Calculated properties

With r2SCAN meta-GGA, we obtain for LiVO5Te [P2_12_12_1] an absolute value of the nuclear quadrupole coupling constant of vanadium of 7.33 MHz, a highest zero-field quadrupole resonance frequency of the V nuclei of 1.56 MHz, a tellurium electric field gradient (Vzz) of -52.8 ×10²¹ V/m² and an EFG asymmetry parameter η at the Te site of 0.17.

With r2SCAN meta-GGA, we obtain for TiNi9As2 [P4/mmm] an absolute value of the nuclear quadrupole coupling constant of arsenic of 13.8 MHz and a highest zero-field quadrupole resonance frequency of the As nuclei of 6.88 MHz.

Calculations on Rh3NiRb2F12 [R-3m] with r2SCAN+U yield an absolute value of the nuclear quadrupole coupling constant of nickel of 2.73 MHz, a highest zero-field quadrupole resonance frequency of the Ni nuclei of 1.37 MHz, a rhodium electric field gradient (Vzz) of 3.77 ×10²¹ V/m² and an EFG asymmetry parameter η at the Rh site of 0.64.

Calculations on Mg2ZnO3 [P-3m1] with r2SCAN meta-GGA yield an absolute value of the nuclear quadrupole coupling constant of zinc of 1.43 MHz and a highest zero-field quadrupole resonance frequency of the Zn nuclei of 0.430 MHz.

With r2SCAN meta-GGA, we obtain for Sn3Ag4MgSr2 [P-4m2] an absolute value of the nuclear quadrupole coupling constant of magnesium of 3.35 MHz and a highest zero-field quadrupole resonance frequency of the Mg nuclei of 1.00 MHz.

With r2SCAN meta-GGA, we obtain for Zn2Cu3Sr [Cmcm] an absolute value of the nuclear quadrupole coupling constant of zinc of 7.55 MHz and a highest zero-field quadrupole resonance frequency of the Zn nuclei of 2.19 MHz.

With r2SCAN meta-GGA, we obtain for Pt5MnSb [P4/mmm] an absolute value of the nuclear quadrupole coupling constant of antimony of 46.6 MHz and a highest zero-field quadrupole resonance frequency of the Sb nuclei of 14.0 MHz.

Calculations on In2Pd3Ti [P4/mmm] with r2SCAN meta-GGA yield an absolute value of the nuclear quadrupole coupling constant of indium of 124 MHz and a highest zero-field quadrupole resonance frequency of the In nuclei of 20.7 MHz.

Calculations on CuNbTi [P4/nmm] with r2SCAN meta-GGA yield an absolute value of the nuclear quadrupole coupling constant of niobium of 18.2 MHz, a highest zero-field quadrupole resonance frequency of the Nb nuclei of 3.04 MHz, a copper electric field gradient (Vzz) of -0.73 ×10²¹ V/m², an EFG asymmetry parameter η at the Cu site of 0.00, an absolute value of the nuclear quadrupole coupling constant of copper of 3.90 MHz and a highest zero-field quadrupole resonance frequency of the Cu nuclei of 1.95 MHz.

With r2SCAN+rVV10, we obtain for CuBaSb3 [Cmcm] an absolute value of the nuclear quadrupole coupling constant of copper of 8.21 MHz and a highest zero-field quadrupole resonance frequency of the Cu nuclei of 4.15 MHz.

With r2SCAN+rVV10, we obtain for C9H12BIO5 [P-1] an absolute value of the nuclear quadrupole coupling constant of iodine of 1866 MHz and a highest zero-field quadrupole resonance frequency of the I nuclei of 557 MHz.

Calculations on Ti2Hf2N3 [C2/m] with r2SCAN meta-GGA yield an absolute value of the nuclear quadrupole coupling constant of titanium of 18.7 MHz and a highest zero-field quadrupole resonance frequency of the Ti nuclei of 3.90 MHz.

With r2SCAN meta-GGA, we obtain for Zn2LaGe [P4/mmm] an absolute value of the nuclear quadrupole coupling constant of zinc of 3.82 MHz, a highest zero-field quadrupole resonance frequency of the Zn nuclei of 1.10 MHz, a germanium electric field gradient (Vzz) of 16.9 ×10²¹ V/m², an EFG asymmetry parameter η at the Ge site of 0.00, an absolute value of the nuclear quadrupole coupling constant of germanium of 80.2 MHz and a highest zero-field quadrupole resonance frequency of the Ge nuclei of 13.4 MHz.

With r2SCAN meta-GGA, we obtain for RhNiTiGe [I-4m2] an absolute value of the nuclear quadrupole coupling constant of germanium of 31.5 MHz and a highest zero-field quadrupole resonance frequency of the Ge nuclei of 5.25 MHz.

With r2SCAN meta-GGA, we obtain for SnZnCaO4 [Imma] an absolute value of the nuclear quadrupole coupling constant of zinc of 16.4 MHz, a highest zero-field quadrupole resonance frequency of the Zn nuclei of 4.70 MHz, a tin electric field gradient (Vzz) of -9.92 ×10²¹ V/m² and an EFG asymmetry parameter η at the Sn site of 0.85.

With r2SCAN+U, we obtain for Mn2NiO4 [Fdd2] an absolute value of the nuclear quadrupole coupling constant of manganese of 9.58 MHz and a highest zero-field quadrupole resonance frequency of the Mn nuclei of 2.55 MHz.

Calculations on AlZnMg6Ba2 [R-3m] with r2SCAN meta-GGA yield an absolute value of the nuclear quadrupole coupling constant of magnesium of 7.94 MHz, a highest zero-field quadrupole resonance frequency of the Mg nuclei of 2.36 MHz, a zinc electric field gradient (Vzz) of 0.74 ×10²¹ V/m², an EFG asymmetry parameter η at the Zn site of 0.00, an absolute value of the nuclear quadrupole coupling constant of zinc of 2.19 MHz and a highest zero-field quadrupole resonance frequency of the Zn nuclei of 0.656 MHz.

With r2SCAN meta-GGA, we obtain for Ti3Pd2Al [Cmmm] an absolute value of the nuclear quadrupole coupling constant of aluminum of 5.93 MHz and a highest zero-field quadrupole resonance frequency of the Al nuclei of 1.78 MHz.

Calculations on MnEuSbF [P4/nmm] with r2SCAN meta-GGA yield an absolute value of the nuclear quadrupole coupling constant of manganese of 6.12 MHz, a highest zero-field quadrupole resonance frequency of the Mn nuclei of 1.80 MHz, an antimony electric field gradient (Vzz) of -3.44 ×10²¹ V/m², an EFG asymmetry parameter η at the Sb site of 0.28, an absolute value of the nuclear quadrupole coupling constant of antimony of 45.2 MHz and a highest zero-field quadrupole resonance frequency of the Sb nuclei of 13.4 MHz.

With r2SCAN meta-GGA, we obtain for AlPd8Mg2 [C2/m] an absolute value of the nuclear quadrupole coupling constant of aluminum of 3.35 MHz and a highest zero-field quadrupole resonance frequency of the Al nuclei of 0.896 MHz.

With r2SCAN meta-GGA, we obtain for IrVTa2 [P4_2/mmc] an absolute value of the nuclear quadrupole coupling constant of vanadium of 1.59 MHz and a highest zero-field quadrupole resonance frequency of the V nuclei of 0.340 MHz.

Calculations on BaMg4Pd2 [P42/mnm] with r2SCAN meta-GGA yield an absolute value of the nuclear quadrupole coupling constant of magnesium of 7.23 MHz, a highest zero-field quadrupole resonance frequency of the Mg nuclei of 2.10 MHz, a palladium electric field gradient (Vzz) of 8.15 ×10²¹ V/m², an EFG asymmetry parameter η at the Pd site of 0.65, an absolute value of the nuclear quadrupole coupling constant of palladium of 130 MHz and a highest zero-field quadrupole resonance frequency of the Pd nuclei of 36.5 MHz.

Calculations on In3CoLa3Ge2 [P-62m] with r2SCAN meta-GGA yield an absolute value of the nuclear quadrupole coupling constant of cobalt of 64.8 MHz, a highest zero-field quadrupole resonance frequency of the Co nuclei of 13.9 MHz, an indium electric field gradient (Vzz) of -12.7 ×10²¹ V/m², an EFG asymmetry parameter η at the In site of 0.03, an absolute value of the nuclear quadrupole coupling constant of indium of 236 MHz and a highest zero-field quadrupole resonance frequency of the In nuclei of 39.4 MHz.

Calculations on Pd2Ni6LaCaB2 [P6/mmm] with r2SCAN meta-GGA yield an absolute value of the nuclear quadrupole coupling constant of lanthanum of 127 MHz, a highest zero-field quadrupole resonance frequency of the La nuclei of 27.2 MHz, a nickel electric field gradient (Vzz) of 3.11 ×10²¹ V/m², an EFG asymmetry parameter η at the Ni site of 0.99, an absolute value of the nuclear quadrupole coupling constant of nickel of 12.2 MHz and a highest zero-field quadrupole resonance frequency of the Ni nuclei of 7.02 MHz.

With r2SCAN meta-GGA, we obtain for Ag2PdSc [Pmmn] an absolute value of the nuclear quadrupole coupling constant of palladium of 233 MHz, a highest zero-field quadrupole resonance frequency of the Pd nuclei of 67.3 MHz, a silver electric field gradient (Vzz) of -0.47 ×10²¹ V/m² and an EFG asymmetry parameter η at the Ag site of 0.00.

Calculations on CuBaAs [I4_1md] with r2SCAN+rVV10 yield an absolute value of the nuclear quadrupole coupling constant of copper of 60.4 MHz, a highest zero-field quadrupole resonance frequency of the Cu nuclei of 30.2 MHz, an arsenic electric field gradient (Vzz) of -12.9 ×10²¹ V/m², an EFG asymmetry parameter η at the As site of 0.16, an absolute value of the nuclear quadrupole coupling constant of arsenic of 97.1 MHz and a highest zero-field quadrupole resonance frequency of the As nuclei of 48.7 MHz.

Calculations on NiZnMg14O16 [Pmmm] with r2SCAN+U yield an absolute value of the nuclear quadrupole coupling constant of nickel of 2.92 MHz and a highest zero-field quadrupole resonance frequency of the Ni nuclei of 1.46 MHz.

With r2SCAN+rVV10, we obtain for BiLaOSe2 [P4/nmm] an absolute value of the nuclear quadrupole coupling constant of bismuth of 458 MHz, a highest zero-field quadrupole resonance frequency of the Bi nuclei of 76.3 MHz, an oxygen electric field gradient (Vzz) of 0.64 ×10²¹ V/m², an EFG asymmetry parameter η at the O site of 0.00, an absolute value of the nuclear quadrupole coupling constant of oxygen of 0.397 MHz and a highest zero-field quadrupole resonance frequency of the O nuclei of 0.119 MHz.

With r2SCAN meta-GGA, we obtain for Bi2Ni4Zr2HfSb2 [I-42m] an absolute value of the nuclear quadrupole coupling constant of zirconium of 2.92 MHz, a highest zero-field quadrupole resonance frequency of the Zr nuclei of 0.877 MHz, a nickel electric field gradient (Vzz) of -3.06 ×10²¹ V/m², an EFG asymmetry parameter η at the Ni site of 0.31, an absolute value of the nuclear quadrupole coupling constant of nickel of 12.0 MHz and a highest zero-field quadrupole resonance frequency of the Ni nuclei of 6.09 MHz.

Calculations on C10H10OS [P-1] with r2SCAN+rVV10 yield an absolute value of the nuclear quadrupole coupling constant of sulfur of 47.6 MHz and a highest zero-field quadrupole resonance frequency of the S nuclei of 25.0 MHz.

With r2SCAN meta-GGA, we obtain for AlCrIr2 [P4/mmm] an absolute value of the nuclear quadrupole coupling constant of aluminum of 2.31 MHz and a highest zero-field quadrupole resonance frequency of the Al nuclei of 0.694 MHz.

With r2SCAN meta-GGA, we obtain for CuNi2 [Immm] an absolute value of the nuclear quadrupole coupling constant of copper of 0.524 MHz and a highest zero-field quadrupole resonance frequency of the Cu nuclei of 0.294 MHz.